DFT results

Calculations on TiCuCoAl [F$\bar{4}$3m] (in the TiIrCoAl lattice) with r2SCAN yield a net magnetic moment of 0.32 μB/atom. Calculations on CuAu-I-type MnPd (-1.5% axial strain in the [110] direction) with r2SCAN yield a net magnetic moment of 0.00 μB/atom. With r2SCAN+rVV10, we obtain for CdI2-type manganese dioxide a net magnetic moment of 1.00 μB/atom. Calculations on Ag$_{2}$MnZrSe$_{4}$ [Fmm2] with HSE06 yield a net magnetic moment of 0.00 μB/atom. With r2SCAN+D3(BJ)-ATM, we obtain for Ba2V3O9 [P21] (+2.25% uniaxial strain along [001]) a net magnetic moment of 0.07 μB/atom. With WC, we obtain for Fe7Al2 [P-3m1] a net magnetic moment of 1.52 μB/atom. Calculations on Ca$_{2}$Rh$_{3}$ [Immm] with PBEsol yield a net magnetic moment of 0.15 μB/atom. With r2SCAN, we obtain for W3Fe [R-3m] a net magnetic moment of 0.00 μB/atom. Calculations on CsVS$_{2}$ [C2/c] with vdW-DF-cx yield a net magnetic moment of 0.11 μB/atom. Calculations on Co$_{3}$Si [Pm$\bar{3}$m] (under biaxial strain of +0.75% in the (111) plane) with HSE06 yield a net magnetic moment of 1.28 μB/atom. Calculations on W$_{2}$Co$_{3}$Cu [R$\bar{3}$m] with AM05 yield a net magnetic moment of 0.21 μB/atom. Calculations on Dy2CuAu [Fm-3m] with r2SCAN+SOC yield a net magnetic moment of 2.40 μB/atom.